PBEsol predicts that Mn14FeCo in P4/mmm, No. 123 has a mean atomic volume of 10 Å³/atom. r2SCAN predicts that LaHfNO2 in I212121 (at 2.5 GPa) has a mean atomic volume of 14 Å³/atom. MACE-MPA-0+D3(BJ) (machine-learned potential) gives LaYScAlO6 in R3, No. 146 a mean atomic volume of 12 Å³/atom. PBEsol predicts that Ag2BiSbO4 in C2, No. 5 (remark: without LO-TO splitting) has a highest optical phonon frequency at Γ of 620 1/cm.